Computed values

DFT (r2SCAN) predicts that an O atom (bonded to 2 Ga and 1 Zn; 3.26 Å from the defect) at an O vacancy with one H 3.4 Å away (charge +1; as H on metal; the missing O was bonded to 2 Ga and 1 Zn; the metals nearest to the vacant site are Ga at 1.7 Å, Ga at 2.0 Å, Zn at 2.1 Å, Ga at 3.3 Å and Zn at 3.4 Å) in amorphous Ga-Zn oxide (Ga:Zn = 2:1) (remark: such values missed their lab check; a learned potential made the glass) has a C_Q (e²qQ/h) of ¹⁷O of 6.00 MHz and a quadrupolar asymmetry parameter ηQ of 0.61.
DFT (r2SCAN) predicts that an O atom (bonded to 2 Ga and 1 Zn; 3.16 Å from the defect) at an O vacancy with one H 3.7 Å away (charge -1; as H on metal; the missing O was bonded to 2 Ga and 1 Zn; the metals nearest to the vacant site are Zn at 1.4 Å, In at 1.9 Å, Zn at 2.3 Å, Ga at 3.0 Å and Zn at 3.3 Å) in amorphous 1:1:2 indium-gallium-zinc oxide (remark: such values missed their lab check; a learned potential made the glass; metals trap two of the electrons, and in HSE06 such forms are almost never as stable as charge +1) has a C_Q (e²qQ/h) of ¹⁷O of 5.33 MHz and a quadrupolar asymmetry parameter ηQ of 0.43.
LAK on r2SCAN geometries gives an O atom (bonded to 3 In and 1 Ga at 1.97 to 2.20 Å) in amorphous indium-gallium oxide (3:1 In:Ga) (no defects, quench #5) (remark: such values missed their lab check; a learned potential made the glass) a C_Q (e²qQ/h) of ¹⁷O of 1.43 MHz.
HSE06 on r2SCAN geometries predicts that an O atom (bonded to 2 In and 2 Ga; 2.99 Å from the defect) at an O vacancy holding one H (charge -1; as H on metal; the missing O was bonded to 2 Ga and 1 Zn; nearest metals Ga at 1.5 Å, Ga at 1.5 Å, Zn at 2.1 Å, Zn at 3.5 Å and Zn at 3.6 Å) in amorphous In-Ga-Zn oxide (In:Ga:Zn = 1:4:1) (remark: such values missed their lab check; a learned potential made the glass; metals trap two of the electrons, and in HSE06 such forms are almost never as stable as charge +1; the sign means little, as η is near 1) has a C_Q (e²qQ/h) of ¹⁷O of 4.45 MHz.
LAK on r2SCAN geometries predicts that an O atom (bonded to 2 In and 2 Ga; 3.55 Å from the defect) at an O vacancy holding two H (charge 0; as two H on metals; the missing O was bonded to 2 In and 2 Ga; nearest metals Ga at 2.2 Å, Ga at 2.2 Å, In at 2.3 Å, In at 2.8 Å and In at 3.4 Å) in amorphous indium-gallium oxide (1:1 In:Ga) (remark: such values missed their lab check; a learned potential made the glass) has a C_Q (e²qQ/h) of ¹⁷O of -3.15 MHz.
LAK on r2SCAN geometries predicts that an O atom (bonded to 3 Ga; 3.13 Å from the defect) at interstitial H (charge -1; as a hydroxyl; nearest metals Ga at 2.4 Å, Ga at 2.5 Å, Ga at 2.7 Å, Ga at 2.9 Å and Ga at 3.2 Å) in amorphous Ga2O3 (remark: such values missed their lab check; a learned potential made the glass; metals trap two of the electrons; includes a lasting rearrangement of the glass) has a C_Q (e²qQ/h) of ¹⁷O of 6.45 MHz.
LAK on r2SCAN geometries gives an O atom (bonded to 3 In; 2.52 Å from the defect) at an O vacancy with one H 2.1 Å away (charge -1; as H on metal; the missing O was bonded to 3 In; the metals nearest to the vacant site are In at 1.6 Å, In at 1.8 Å, In at 2.1 Å, In at 3.6 Å and In at 3.8 Å) in In2O3 in the amorphous state (remark: such values missed their lab check; a learned potential made the glass; it may ionize in a larger cell; metals trap two of the electrons, and in HSE06 such forms are almost never as stable as charge +1) a C_Q (e²qQ/h) of ¹⁷O of 4.83 MHz.
r2SCAN with semicore states gives an O atom (bonded to 3 In at 2.02 to 2.12 Å) in amorphous indium-gallium oxide (1:2 In:Ga) (no defects, quench #3) (remark: such values missed their lab check; a learned potential made the glass) a C_Q (e²qQ/h) of ¹⁷O of 5.74 MHz.
HSE06 on r2SCAN geometries gives an O atom (bonded to 1 In, 1 Ga and 1 Zn; 3.19 Å from the defect) at an O vacancy (charge +2; the missing O was bonded to 1 In, 1 Ga and 2 Zn; nearest metals In at 2.2 Å, Zn at 2.3 Å, Ga at 2.5 Å, Zn at 2.6 Å and In at 3.6 Å) in amorphous In-Ga-Zn oxide (In:Ga:Zn = 3:2:1) (remark: such values missed their lab check; a learned potential made the glass; includes a lasting rearrangement of the glass; the sign means little, as η is near 1) a C_Q (e²qQ/h) of ¹⁷O of 5.01 MHz.
LAK on r2SCAN geometries predicts that an O atom (bonded to 3 In and 1 Ga at 1.99 to 2.30 Å) in amorphous 2:3:1 indium-gallium-zinc oxide (no defects, quench #5) (remark: such values missed their lab check; a learned potential made the glass; the sign means little, as η is near 1) has a C_Q (e²qQ/h) of ¹⁷O of 1.95 MHz.
LAK on r2SCAN geometries gives an O atom (bonded to 1 In, 1 Ga and 1 Zn; 3.08 Å from the defect) at interstitial H (charge +1; as a hydroxyl; nearest metals Zn at 2.3 Å, Zn at 2.5 Å, Ga at 2.7 Å, Ga at 3.0 Å and In at 3.0 Å) in amorphous InGaZnO4 (cooled at 270 K/ps) (remark: such values missed their lab check; a learned potential made the glass) a C_Q (e²qQ/h) of ¹⁷O of 3.97 MHz.
LAK on r2SCAN geometries gives an O atom (bonded to 1 In and 3 Zn; 2.53 Å from the defect) at interstitial H (charge -1; as H on metal; nearest metals Zn at 1.6 Å, Zn at 1.7 Å, Zn at 2.0 Å, Zn at 2.6 Å and Zn at 3.4 Å) in amorphous indium-zinc oxide (1:3 In:Zn) (remark: such values missed their lab check; a learned potential made the glass; usually not the lowest form at this charge) a C_Q (e²qQ/h) of ¹⁷O of -0.73 MHz.